We ran PBEsol ΔSCF on r2SCAN+rVV10 geometries on a surface Hf atom (bonded to 6 O, and to O of the adsorbate; 1.8 Å below the adsorbate-free surface's top heavy atom) beside intact adsorbed EtCOOH on hydroxylated monoclinic HfO₂(1̄11) surface (2.3 terminal OH/nm², 2.3 bridging OH/nm²) (at a coverage of 0.76/nm²) (remark: its lab check passed, but had no case like this; at best metastable, as a reacted form is lower; less sure for a transition metal in a compound) and found that its binding energy offset of the hafnium 4f7/2 photoemission peak from the substrate's own peak is 0.19 eV.